{"formula": "NaCl-type Al0.67Sc0.33N with In substituting 16.7% of the cations", "case": "cell and ions relaxed to zero stress, single Al24Sc16In8N48 SQS cell", "xc": "r2SCAN+rVV10", "remark": "not checked against measurements", "lattice constant a [Å]": 4.323}
{"formula": "wurtzite AlN doped with 4.17% B on the cation sites", "case": "(0001) film, εxx = εyy = 0%, single SQS cell (Al46B2N48)", "xc": "LDA", "remark": "not checked against measurements", "lattice constant a [Å]": 3.067, "lattice constant c [Å]": 4.911}
{"formula": "wurtzite Al0.67Sc0.33N doped with 2.08% In on the cation sites", "case": "cell and ions relaxed to zero stress, single Al31Sc16InN48 SQS cell", "xc": "r2SCAN+rVV10", "remark": "not checked against measurements", "lattice constant a [Å]": 3.269, "lattice constant c [Å]": 5.014}
{"formula": "Pca2_1 ZrO2:(Al,Sc) with 3.12% Al and 3.12% Sc on the cation sublattice and 1.56% charge-compensating V_O on the O sublattice", "case": "cell and ions relaxed to zero stress, single Zr30AlScO63 SQS cell", "xc": "r2SCAN", "remark": "not checked against measurements", "lattice constant a [Å]": 5.272, "lattice constant b [Å]": 5.062, "lattice constant c [Å]": 5.093}
{"formula": "wurtzite-structure AlN containing 16.7 at.% zinc and 8.33 at.% vanadium relative to total cations", "case": "cell and ions relaxed to zero stress, single Al36Zn8V4N48 SQS cell", "xc": "LDA", "remark": "not checked against measurements", "lattice constant a [Å]": 3.113, "lattice constant c [Å]": 4.988}
{"formula": "wurtzite-structure GaN containing 8.33 at.% magnesium and 8.33 at.% hafnium relative to total cations", "case": "(0001) film, εxx = εyy = +2%, single SQS cell (Ga40Mg4Hf4N48)", "xc": "r2SCAN+rVV10", "remark": "not checked against measurements", "lattice constant a [Å]": 3.293, "lattice constant c [Å]": 5.120}
{"formula": "polar orthorhombic (Pca21) Hf0.5Zr0.5O2 with Ce on 6.25% of the cation sites", "case": "(111) film, εxx = εyy = -3%, single SQS cell (Hf15Zr15Ce2O64)", "xc": "PBEsol", "remark": "not checked against measurements", "lattice constant a [Å]": 5.184, "lattice constant b [Å]": 5.019, "lattice constant c [Å]": 5.050}
{"formula": "wurtzite AlN with 8.33% of the anions replaced by P", "case": "unstrained Al48P4N44 supercell", "xc": "HSE06", "remark": "not checked against measurements", "lattice constant a [Å]": 3.167, "lattice constant c [Å]": 5.064}
{"formula": "layered hexagonal phase of Al0.83Sc0.17N with a lanthanum cation fraction of 8.33%, constrained to stay flat", "case": "cell and ions relaxed to zero stress, single Al36Sc8La4N48 SQS cell", "xc": "r2SCAN", "remark": "not checked against measurements", "lattice constant a [Å]": 3.457, "lattice constant c [Å]": 4.355}
{"formula": "w-GaN with Be at 12.5% of the metal sites and charge-balancing vacancies at 4.17% of the N sites", "case": "cell and ions relaxed to zero stress, single Ga42Be6N46 SQS cell", "xc": "r2SCAN+rVV10", "remark": "not checked against measurements", "lattice constant a [Å]": 3.151, "lattice constant c [Å]": 5.129}
{"formula": "polar orthorhombic (Pca21) Hf0.75Zr0.25O2 with La on 6.25% of the cation sites and compensating vacancies on 1.56% of the O sites", "case": "stress-free, one quasi-random Hf23Zr7La2O63 cell", "xc": "r2SCAN+rVV10", "remark": "not checked against measurements", "lattice constant a [Å]": 5.272, "lattice constant b [Å]": 5.055, "lattice constant c [Å]": 5.098}
{"formula": "rutile TiO2", "case": "(110) film strained 25% of the way to the lattice of SnO2, space group Ima2, the ideal rutile cell's axes a ≤ b", "xc": "LDA", "remark": "not checked against measurements; its symmetry isn't settled", "lattice constant a [Å]": 4.551, "lattice constant b [Å]": 4.551, "lattice constant c [Å]": 2.987, "volume per formula unit [Å³]": 30.93, "largest deviation of a cell angle from 90° [degrees]": 1.1}